Calculated properties

## gas-phase dissociative ionization e⁻ + InMe3(PMe3) → InMe2(PMe3)⁺ + CH3 + 2 e⁻
ωB97M-V//ωB97X-D3(BJ) results
remark: not checked against measurements
thermodynamic energy threshold E_thr at 0 K: 7.60 eV

## W(110) (clean surface), reaction Hf(OtBu)4 → Hf(OtBu)3* + OtBu* (Hf(OtBu)4 = tetrakis(tert-butoxo)hafnium) at a full inhibitor layer of pyridine (bound by pyridine → C5H4N* + ½ H2; 4.7 per nm²), surface cell area 1.48 nm², p = 10 Pa
transition-state theory on r2SCAN+rVV10 results
remark: not checked against measurements; a structure isn't fully relaxed; from a constrained structure, not a true saddle; the inhibitors move aside, over an unknown barrier; with estimated vibrations
lg(A/s⁻¹) for the forward reaction of the adsorbed reactant, T = 250 °C: 9.8
log10 of the rate constant from the adsorbed state in s⁻¹ at 250 °C: -38.8

## Mo(110) (clean surface), reaction Mo(cht)(CO)3 → Mo(cht)(CO)2* + CO* (Mo(cht)(CO)3 = tricarbonyl(cycloheptatriene)molybdenum) at a full inhibitor layer of butylphosphonic acid (bound by BuPO3H2 → PC4H10O3* + ½ H2; 5.9 per nm²), 1.54 nm² periodic slab model
rev-vdW-DF2//r2SCAN+rVV10 results
remark: not checked against measurements; a structure isn't fully relaxed; a surface atom is drawn up, over an unknown barrier; from a constrained structure, not a true saddle
ΔE_TS (vs. separated reactants): 5.60 eV
barrier height measured from the adsorbed state: 6.03 eV
ΔE_TS, inhibited minus uninhibited surface, each at its best site: 10.54 eV

## the gas-phase dissociative electron attachment e⁻ + Si(O)H2 → Si(O)H⁻ + H
PBE0-D3(BJ)//ωB97X-D3(BJ) results
remark: not checked against measurements
thermodynamic energy threshold E_thr at 0 K: 1.44 eV

## reaction Ir(MeCp)(chd)* → Ir(cyclo[CH2CHCHCHCHCH])(MeCp)* + H* on Ir(111), chd: 1,3-cyclohexadiene
rev-vdW-DF2 results
remark: this method puts whole depositions too far uphill
surface reaction energy ΔE, each adsorbate in its own cell: -2.83 eV

## alpha-quartz silicon dioxide, hydrogen-vacancy pair (H_i–Va_Si), charge -1, C1 symmetry, atom: the defect's O, with 1 O and 1 Si as neighbours
r2SCAN meta-GGA results
remark: may depend on the cell's size and k-points
Einstein frequency along the stiffest axis (all other atoms fixed): 746 cm⁻¹
Einstein-oscillator wavenumber ν̃_E for one atom vibrating along its second-stiffest axis in an otherwise rigid lattice: 477 cm⁻¹
Einstein-oscillator wavenumber ν̃_E for one atom vibrating along its axis of smallest force constant in an otherwise rigid lattice: 206 cm⁻¹

## InF2(H2O)–OIn(OH)2(H2O) + H3O⁺(aq) (In–O acid hydrolysis, In2O3 cluster model), 3 extra explicit H2O, [etchant] = 1 M, hydrolysis pathway
LC-ωPBE-D3(BJ)/SMD//B3LYP-D4 results
remark: this method missed its lab check; the metal has fewer neighbors than in many solids, so may react far more easily than its film; the metal may hold too few waters; ωB97M-V's barriers on metals are below measured ones; forms with a further bridge, which can be much lower, were left out
Gibbs free energy barrier at 25 °C (largest rise from the reactants or any preceding minimum): 49.2 kJ/mol
log10 of the pseudo-first-order Eyring rate constant per bond in s⁻¹ at 25 °C and 1 mol/L etchant: 4.2

## a-Ta2O5 (4.7 OH/nm²), reaction O-H* + HfCp(OMe)3 → O-Hf(OMe)3* + CpH (HfCp(OMe)3 = (cyclopentadienyl)trimethoxohafnium), surface cell area 1.27 nm², p = 10 Pa
transition-state theory on rev-vdW-DF2//r2SCAN+rVV10 results
remark: this method missed its lab check on sticking probabilities; includes a rearrangement of the surface; one patch of a glass that a learned potential made; the slab has a lower form; with estimated vibrations
log10 of the rate constant from the adsorbed state in s⁻¹ at 250 °C: 6.7